Simulation summary

According to PBEsol, BiLaSSr in R3m (remark: without LO-TO splitting) has an ω_max(Γ) of 179 1/cm. According to HSE06, MoTa4 in C2/m has a computed bandgap of 0.00 eV. At the r²SCAN level, CTa2Zr in Cmmm shows a lattice constant a of 4.835 angstrom, a lattice parameter b of 8.730 angstrom, a lattice constant c of 3.082 angstrom, a crystallographic density Dx of 11.87 g/cm^3 and a mean NN distance of 2.211 angstrom. At the LDA level, NiTi in Pmma (constrained to the TiPd lattice) shows a computed bandgap of 0.00 eV. Experimentally, unstrained NiTi (phase not stated) has a band gap of 0 eV (metallic, no gap). According to r²SCAN, Lu4P3Sb in Cmmm has a Debye temperature ΘD from the average sound velocity of 315.4 K. At the PET-OMat-S (machine-learned potential) level, GeSi5 in I-4m2 (at 3 GPa) shows a volume of 20.2 Å3/atom. According to rVV10, GePdS4 in P-1 has a highest Γ-point phonon frequency of the simulation cell of 331.3 1/cm. At the PET-OMat-S (machine-learned potential) level, AgPtW in P4/nmm (biaxially strained by -1.2% in the (001) plane) shows a volume of 16.1 Å3/atom. According to HSE12s, AsFeInN in R3m has a maximum local spin moment of 3.823 Bohr magnetons. According to PBEsol, Cu3Mo in Pmmm has an E_form of 0.23 eV/atom. At the HSE06 level, HfIn6Sc4Ti in I4/mmm shows a spin polarization P close to the Fermi level of 42.33 % and a maximum local spin moment of 1.304 Bohr magnetons. According to r²SCAN, RuCd2 in P4/mmm (on the lattice of RuIn2) has a softest optical mode frequency at q = 0 (negative if unstable) of 71.46 1/cm. According to r²SCAN, Hg4S3Se3Zn2 in P3m1 (biaxially strained by -2.25% in the (0001) plane) has a softest optical mode frequency at q = 0 (negative if unstable) of 13.39 1/cm. According to revTPSS, BaCl3ISr in R3m has a computed min. direct gap of 5.149 eV. According to MS0, Pb2S3Sr in P-3m1 has an E_form of -1.11 eV/atom. According to r2SCAN+D3(BJ), S3Se2TeTi3 in R3 (ε = +3.6% along [0001], all other strain components zero) has a DOS near EF (about ±0.2 eV) of 0.277 states/eV per atom, an E_strain of 2.920 meV atom⁻¹ and a σ_uniaxial (tensile > 0) of 1.085 GPa. According to GFN1-xTB (tight binding), Ge4Si7Sn in P3m1 (remark: without LO-TO splitting) has an ω_max(Γ) of 448 1/cm. According to PBEsol, CaMg5N4 in C2 has a Hill shear modulus of 63.61 GPa, a modulus of elasticity (Hill average) of 159.0 GPa, a highest Γ-point phonon frequency of the simulation cell of 563.9 1/cm, a mixing enthalpy with respect to R-3c Ca3N2 and R-3c Mg3N2 of 21.15 meV atom⁻¹, a Poisson's ratio (Hill) of 0.250 and a longitudinal sound velocity vl (polycrystalline) of 8.250 km/s. According to SevenNet-0 (machine-learned potential), Al2AsIn3Sb4 in R3m (biaxially strained by +1% in the (10-10) plane) has a volume of 32.8 Å3/atom. According to HSE06, Al2AsSb in R3m (+1% uniaxial strain along [11-20]) has a computed bandgap of 1.07 eV. At the rev-vdW-DF2 level, AlCuNiZr in F-43m shows a bulk elastic modulus of 146 GPa. According to rVV10, SnZn in Pm-3m (remark: doubtful: it includes the strain energy of another functional's geometry) has an E_form of 0.16 eV/atom. According to optB88-vdW, C3MoSi2 in P63mc has a computed bandgap of 0.00 eV. According to MACE-MPA-0 (machine-learned potential), Al3Au2In in P-4m2 has a volume of 20.1 Å3/atom. At the PBEsol level, Ga2CS in I-42d shows a static dielectric constant κ of 12.9. At the optPBE-vdW level, CuHgNaSe4Sn in I-4 (biaxially strained by +2.4% in the (110) plane) shows a volume of 29.5 Å3/atom. At the PBEsol level, Ba2LaO6Ta in C2/m shows a volume of 15.8 Å3/atom. According to MACE-MPA-0 (machine-learned potential), RuTi3 in Cmcm has an E_form of -0.35 eV/atom. According to mBEEF, OsPt4 in I4/m has a volume of 14.3 Å3/atom. According to r2SCAN+rVV10, Pd2Cu2InSn in I4mm (+1.6% biaxial strain in the (110) plane, other dimensions held) has a DOS near EF (about ±0.2 eV) of 0.378 states/eV per atom, an E_strain of 7.185 meV atom⁻¹ and a mean in-plane stress σ∥ (positive = tensile) of 4.202 GPa. According to OFR2, GaGePt in F-43m (constrained to the CoGaGe lattice) has a computed bandgap of 0.00 eV. At the r²SCAN level, AlCdGaNa2S8Zn3 in P1 shows a shear sound speed (polycrystalline) of 2.484 km/s and a Debye temperature ΘD from the average sound velocity of 296.4 K.